DFT results

| crystal | space group | method | remark | formation energy [eV/atom] |
|---|---|---|---|---|
| In4NAs3 | Cm | SG4 | - | 0.01 |
| Ag₂Al₂SSe₂Te | P1, triclinic | mBEEF | - | -0.69 |
| Co₄PtTi | F4̄3m, cubic | r2SCAN+rVV10 | doubtful: it includes the strain energy of another functional's geometry | -0.31 |
| CuAlGaO4 | Imma | r2SCAN | - | -2.07 |
| Hg8Se5Te3 | P3m1 | LDA | doubtful: it includes the strain energy of another functional's geometry | -0.14 |
| NbTa₄W₅ | P4/mmm, tetragonal | r2SCAN | - | -0.09 |
| FeHgZr₂ | P4/mmm, tetragonal | r2SCAN | - | -0.17 |
| Au₂CsF₈Li | Imm2, orthorhombic | PET-MAD-S 1.6 (machine-learned potential) | - | -1.86 |
| ZrMo | P4/nmm | HSE06 | - | 0.04 |
| Ga₂InNb₃Ru₆ | Immm, orthorhombic | HSE06 | - | -0.68 |
| CuHfPd | P4/nmm, tetragonal | r2SCAN | - | -0.52 |
| CuSnZr | P6₃mc, hexagonal | PET-OMat-S (machine-learned potential) | - | -0.38 |